According to r2SCAN meta-GGA, Zn substituting for Al in Zr2AlSi2 (space group P-1) (1 in 6) has a density of states within about 0.4 eV of the Fermi level of 0.390 states/eV per atom.